Simulation summary

At the r²SCAN level, NaMgRu₂P₂ in P4mm, No. 99 shows a volume per atom of 16.3 Å³/atom.
According to GGA-PBE, BaBeAs₂ in Imm2, No. 44 has a volume per atom of 23.2 Å³/atom.
According to r²SCAN, G-phase Nb₆Fe₁₆Si₇ has a volume per atom of 12.7 Å³/atom.
According to r2SCANh, MgCdSe₂ in I-42d, No. 122 has a volume per atom of 27.4 Å³/atom.